First-principles data

According to DFT (r2SCAN), MgRu2Ge2 (I4/mmm) has a volume of 15 Å³ per atom.
According to DFT (r2SCAN), Bi7SbO12 (P1) has a volume of 17 Å³ per atom.